Calculated properties

ScSrBa2 [F-43m]; HISS+SOC; calculated bandgap: 0.00 eV
GaPS2TeSe [P1]; B3LYP; calculated bandgap: 2.53 eV
D019 SnTi3 [P63/mmc]; TM; calculated bandgap: 0.00 eV
Ca2ZnO3 [Cc]; GW (G₀W₀@HSE06); calculated bandgap: 4.82 eV
Mg4Na2Cs2SbAs3 [I4mm], -2.4% (001) biaxial strain; r2SCAN; calculated bandgap: 1.28 eV
IrPbRbH6 [P3m1]; HSE06; calculated bandgap: 2.83 eV
Co3Fe2Mn [P4/mmm], +2.4% (110) biaxial strain; r2SCAN; calculated bandgap: 0.00 eV
Cs2H2SSe [P1]; LDA; calculated bandgap: 2.64 eV